| formula | symmetry | functional | result | measured |
|---|---|---|---|---|
| Th2IrSi3 | Imm2, no. 44 | PBEsol with the coupling to phonons | electronic specific heat coefficient γ 9.99 mJ/(mol K²) | - |
| Pd5Ga3 | Cmmm, no. 65 | PBEsol | mean linear thermal expansion coefficient at 300 K (full QHA, PBEsol) 15.8 ppm/°C; degree of compensation of positive thermal expansion by NTE modes at T = 300 K, calculated with PBEsol 0.0 % | - |
| Zn2Al3Sb3Se2 | R3m | HSE06 | atomic volume 27.1 Å3/atom | - |
| Tl2As | P-62m | PBEsol | atomic volume 26.5 Å3/atom | - |
| C15 Laves phase BaRh2 | - | r2SCAN+rVV10 | maximum local magnetic moment 0.28 Bohr magnetons; saturation magnetization 0.10 T; absolute DOS spin polarization at E_F 34 %; energy of the lowest non-ferromagnetic order relative to the ferromagnetic state 9 meV per magnetic atom | - |
| Ca5Lu3Ni4 | Pmm2, no. 25 | r2SCAN | ΔE_f -0.22 eV per atom | - |
| Li3UO4 | I4/mmm | r2SCAN+U | K 104 GPa; shear modulus μ 69 GPa; elastic modulus (E) 170 GPa | - |
| Zn2SeCl2 | I-4m2 | r2SCAN+D4 | minimum energy spacing between the highest and second-highest valence bands near the band edge 0.00 eV; lowest hole effective mass in any crystal direction 0.50 m_0; splitting between the top two valence bands at the VBM 0.00 eV; average in-plane electron effective mass 0.23 m_0 | - |
| CaB2C4 | Amm2, no. 38 | r2SCAN+rVV10 | crystallographic density D_x 2.31 g/cm^3; energy above the convex hull of competing phases -2 meV per atom; E_coh per atom 6.84 eV per atom | - |
| Ga2O3 | P1, no. 1 | r2SCAN | crystallographic density D_x 5.84 g/cm^3; E_coh per atom 4.85 eV per atom | Ga2O3 (C2/m): cohesive energy 4.94 eV per atom (heats of formation); Ga2O3 (α (corundum), R-3c): density 6.4762 g/cm³ (297 K, X-ray density) |
| Ti3InN | Pm-3m | PBEsol | spin polarization P of the electric current (P < 0 for minority spin) 0.0 % | - |
| CsI3 | Pnma, no. 62 | r2SCAN | ΔE_f -0.96 eV per atom | formation enthalpy -361 kJ/mol, or -0.935 eV/atom (orthorhombic) |